First-principles data

r2SCAN+rVV10 predicts that monoclinic Sn2Ge2Se3Te [Pm] has a mean distance from Se to its 3 nearest neighbours of 2.665 Å.

PBEsol predicts that monoclinic Sr2BiTaO6 [C2/m] has a mean electronic relative permittivity of 5.521 and a long-wavelength refractive index (mean over directions) of 2.350.

N12 predicts that tetragonal Sr3Sc2O5S [P4/mmm] has a lowest optical phonon at the zone centre (negative if imaginary) of 18.17 cm⁻¹, a mean electronic relative permittivity of 4.493, a long-wavelength refractive index (mean over directions) of 2.120 and a birefringence (extraordinary less ordinary index) of -0.009.

PBEsol gives monoclinic MgPb2Br5Cl [Cm] a formation energy of -1.26 eV per atom.

PBEsol gives orthorhombic BaAl2Se2Te2 [Cccm] a transverse speed of sound in a polycrystal of 1.743 km/s and an elastic Debye temperature of 183.3 K.

WC predicts that Mg3Cd [Pm-3m] has a density of states within about 0.2 eV of the Fermi level of 0.414 states/eV per atom.

r2SCAN gives Li2GeTe3 [Imm2] (remark: without LO-TO splitting) a highest zone-center phonon of 332 cm⁻¹.

r2SCAN gives monoclinic PbSe [P2_1/m] (at 1.5 gigapascals) a theoretical band gap of 0.53 eV. Experimentally, PbSe (phase not stated) at ambient pressure has a band gap of 0.27 eV (bulk).